Calculated properties

PBEsol run on InRh2Y3 [P4/mmm] finished: resistivity ρ at 300 K = 21.0 uOhm cm
r²SCAN run on Ta2BaNaO6 [P4/mmm] finished: resistivity ρ at 300 K = 14.3 uOhm cm